Formula; Symmetry; Method; Remark; Result
ZrRuPtIn; I-4m2; r²SCAN; -; "ε_2 at 3 eV excluding the intraband (Drude) term 17; ε_2 at 5 eV excluding the intraband (Drude) term 12"
Nb2Mn3Si; P63/mmc; r²SCAN; -; "Drude plasma energy ħΩ_p 2.60 eV; Fermi velocity v_F (rms) 1.98 ×10⁵ m/s; product of resistivity and mean free path 15.9 ×10⁻¹⁶ Ω m²; ω_p,min 2.52 eV; Drude plasma energy (maximum over directions) 2.64 eV; ρλ product along the best axis 15.6 ×10⁻¹⁶ Ω m²"
MgWPt6; Fm-3m; r²SCAN; -; "EFG tensor eigenvalue V_zz for Mg 0.00 ×10²¹ V/m²; EFG tensor eigenvalue V_zz for W 0.00 ×10²¹ V/m²"
half-Heusler ScNiBi; -; r²SCAN+SOC; -; "spin-orbit split-off energy 0.35 eV; valence-band spin splitting Δ_v 0.00 meV; conduction band spin-splitting energy 23 meV; spin-splitting coefficient α for conduction electrons 0.39 eV Å"
C14 HoMg2; -; r²SCAN; -; "ε_2 at 3 eV excluding the intraband (Drude) term 9.9; ε_2 at 5 eV excluding the intraband (Drude) term 5.2"
BaSr2BiO6; P21/c; r²SCAN; -; density of electronic states at ε_F 0.28 per eV per atom
Cs2Ag2PaTe4; C2/m; r²SCAN+rVV10; -; "electron effective mass at 14° from the c axis 3.5 m0; electron effective mass along b 4.8 m0; effective mass of electrons at an angle of 14° to the normal of the (100) plane 23 m0"
Cs5PaF9; Cmc21; r²SCAN; -; "E_hull 0.0 meV per atom; cohesive energy (E_coh) 4.56 eV/atom; ρ_calc 5.13 g/cm^3; SOC-corrected formation energy -3.382 eV/atom"
Ti2PdPtCu2Ga2; P-4m2; r²SCAN; -; "3d-projected local density of states at the Fermi level per eV per titanium atom 0.94; 4d-projected local density of states at the Fermi level per eV per palladium atom 0.14; 5d-projected local density of states at the Fermi level per eV per platinum atom 0.22; 3d-projected local density of states at the Fermi level per eV per copper atom 0.15; 4s-projected local density of states at the Fermi level per eV per gallium atom 0.012; 4p-projected local density of states at the Fermi level per eV per gallium atom 0.21"
CdScPuO6; P-31c; r²SCAN; -; enthalpy of formation -2.50 eV/atom
Y8RhGe3Te4; R-3m; r²SCAN+rVV10; -; "4d orbital population per Y atom (occupied states) 1.9; occupied Y 4d band center relative to the Fermi level -2.70 eV; 4d orbital population per Rh atom (occupied states) 8.5; occupied Rh 4d band center relative to the Fermi level -2.48 eV; 4s orbital population per Ge atom (occupied states) 1.4; occupied Ge 4s band center relative to the Fermi level -8.16 eV"
Cu2PdSi; I-4m2; r²SCAN; -; "ε_2 at 3 eV excluding the intraband (Drude) term 9.3; ε_2 at 5 eV excluding the intraband (Drude) term 7.5"
CrMnCo4; C2/m; r²SCAN; -; "saturation magnetization 1.08 T; Fermi-level spin polarization -44 %"
ordered Hg0.5Cd0.5Te; Cm; r²SCAN+rVV10; -; "electron effective mass m_e* at 28° from the (001) normal 0.041 m0; electron effective mass along b 0.041 m0; electron effective mass at 28° from the a axis 0.043 m0"
Nb3Ru3Ir2; Pmmm; r²SCAN; -; "mean Nb Bader volume 12.5 Å^3; mean Ru Bader volume 15.7 Å^3; mean Ir Bader volume 19.0 Å^3"
Co8Cu; I4/mmm; r²SCAN; metallic, and in good metals electrons carry most of the heat; "Pugh's ductility index (B/G) 2.23; longitudinal acoustic velocity 6.01 km s⁻¹; shear wave velocity 3.19 km s⁻¹; average speed of sound 3.56 km s⁻¹; Debye temperature T_D 478 K; lower limit of lattice thermal conductivity 1.4 W/mK"
TaRuRhGe; I-4m2; r²SCAN; -; "ε_2 at 3 eV excluding the intraband (Drude) term 29; ε_2 at 5 eV excluding the intraband (Drude) term 15"
Cu2CdGeTe2S2; C2; HSE; -; "calculated minimum direct energy gap 1.05 eV; calculated energy gap including spin-orbit interaction 0.96 eV; calculated minimum vertical band gap in the presence of SOC 0.96 eV"
LaMg2AuGe; I4mm; r²SCAN; -; "unscreened Drude plasma energy 3.38 eV; minimum unscreened ħω_p over polarizations 1.61 eV; position of the lowest plasmon resonance 11.67 eV; −ε_1/ε_2 at 633 nm 0.19; solar absorptance α_s (opaque) 44 %; visible light transmittance of a 10 nm film 25 %"
Ni2Cu3Au4; C2/m; r²SCAN; -; mean ε2 over 800–2500 nm (interband only, no Drude term) 26
CeCu2Si2; I4/mmm; r²SCAN; -; "3p orbital population per Si atom (occupied states) 3.1; occupied Si 3p band center relative to the Fermi level -3.35 eV"
LaMgPdCu; R3m; r²SCAN; -; "ε_2 at 0.5 eV excluding the intraband (Drude) term 43; ε_2 at 0.75 eV excluding the intraband (Drude) term 30; ε_2 at 1 eV excluding the intraband (Drude) term 27; ε_2 at 1.25 eV excluding the intraband (Drude) term 23; ε_2 at 1.5 eV excluding the intraband (Drude) term 17; ε_2 at 2 eV excluding the intraband (Drude) term 11"
Ba2CaMnO6; C2/c; r²SCAN+U; -; elastic stiffness constant C46 13.5 GPa
Hf3Mo; Immm; r²SCAN; -; bulk elastic modulus 127 GPa